First-principles data

orthorhombic AgKCO3 (Ibca) / HSE06 / calculated least direct gap 3.81 eV
tetragonal Al2GeTe (I-42d) / HSE06 / calculated least direct gap 1.64 eV / density 3.94 g/cm³ / energy above competing phases -1 meV/atom
orthorhombic Al2InN3 (Cmc2_1) / HSE06 / calculated least direct gap 3.51 eV
Mg2CdTe3 (Cc) / HSE06 / calculated least direct gap 2.70 eV
monoclinic In2Cd3Te6 (C2) / HSE06 / calculated least direct gap 1.47 eV / calculated band gap with spin-orbit coupling 1.19 eV [observed: In2Cd3Te6 (phase not stated): band gap 1.3 eV (single crystal)]
rhombohedral GaZnAsS (R3m) / HSE06 / calculated least direct gap 1.84 eV / density 4.66 g/cm³ / energy above competing phases 39 meV/atom
TlSeS2 (P1) / HSE06 / calculated least direct gap 1.86 eV / calculated band gap with spin-orbit coupling 1.35 eV
rhombohedral InCu3O6 (R-3m) / r2SCAN+rVV10 / calculated least direct gap 0.81 eV
HgInPSe (R3m) / HSE06 / calculated least direct gap 0.64 eV / calculated band gap with spin-orbit coupling 0.54 eV
tetragonal V4SrO9 (P4/n) / r2SCANh / calculated least direct gap 3.17 eV / density 3.91 g/cm³ / energy above competing phases 4 meV/atom
trigonal AgTmTe2 (P-3m1) / HSE06 (remark: 4f levels left out) / calculated least direct gap 1.89 eV
tetragonal SnCdNa2S4 (I-4) / r²SCAN / calculated least direct gap 2.45 eV / calculated band gap with spin-orbit coupling 2.45 eV